First-principles data

Formula & Symmetry & System & Method & Remark & Result \\
\hline
the reaction Al(CH3)2Cl* → Al(CH3)2* + Cl* on Al-terminated RuAl(100) precovered with 3.1 (Cp) per nm² & - & 1.61 nm² cell & optB88-vdW//rev-vdW-DF2 & the same calculation in rev-vdW-DF2 missed its lab check on clean surfaces' barriers; the barrier may be far too high, as the top wasn't joined to the reactant; no saddle, as the path falls straight to the products & barrier along the proposed path, relative to the adsorbed reactant 0.73 eV \\
Mo–Cl bond scission in surface-bound Mo((CH$_3$)$_3$CN)2Cl$_2$, yielding Mo((CH$_3$)$_3$CN)2Cl* and Cl*, on a (110) molybdenum surface with 11.4 coadsorbed O atoms per nm² & - & 1.75 nm² cell & harmonic transition-state theory on optB88-vdW//rev-vdW-DF2 & the same calculation in rev-vdW-DF2 missed its lab check on clean surfaces' barriers; the layer has a lower arrangement that the search missed; the barrier may be too high, as the path starts above the reactants' lowest state; the layer rearranges into a higher form than its reference, and a lower one may exist; may be too fast, as any rise to the separated fragments isn't counted & log10(s$_r$) at 300 °C, with s$_r$ the reactive sticking coefficient without blocking by the layer 0.0 \\
bixbyite In2O3 & Ia-3 & Ga on In's site next to N on O's site, charge +1, on the In site with 6 O at 2.13 to 2.23 Å, atom: N with 1 O at 1.56 Å, 1 Ga at 1.92 Å and 2 In at 2.36 to 2.38 Å, part of the defect & DFT (r2SCAN) & - & ground-state partial charge on nitrogen from Bader analysis -0.91 e \\
an O vacancy with added 2 H near the interface of HfO2/SiO2 on Si0.75Ge0.25(001) strained to Si & - & 1.3 Å into the amorphous SiO2 from interface 1, the upper (001) face of Si0.75Ge0.25 against SiO2 & HISS & one site in one model; not checked against measurements & E$_{bind}$(2 H) referenced to free atoms, positive for binding, q = +2 for both initial and final states 4.89 eV; E$_{bind}$(2 H) referenced to free atoms, positive for binding, q = 0 for both initial and final states 6.37 eV; binding energy relative to 2 atomic H (positive if bound), E$_F$ = 0 at the Si$_{0.75}$Ge$_{0.25}$ VBM 6.37 eV; binding energy w.r.t. 2 gas-phase H atoms (positive when bound), mid-gap Fermi level of Si$_{0.75}$Ge$_{0.25}$ 6.37 eV; energy to remove 2 H atoms to the free-atom limit, Fermi level at the bottom of the Si$_{0.75}$Ge$_{0.25}$ conduction band 6.37 eV \\